crystal	system	theory	remark	net impact-induced energy change after slab relaxation, counting departed species at rest and taking the unimpacted slab plus free projectile as zero [eV]
Si(100)-(2×1):Br with one Br per dimer Si atom	one impact of a neutral 25 eV Cl atom, vertical incidence, aimed 0.1 Å from the highest Si, line passing 0.77 Å from an Br at z = +2.1 Å and 0.10 Å from an Si at z = 0 (z up from the top), slab 0 K	r2SCAN	not checked against measurements; one trajectory, not a mean	3.81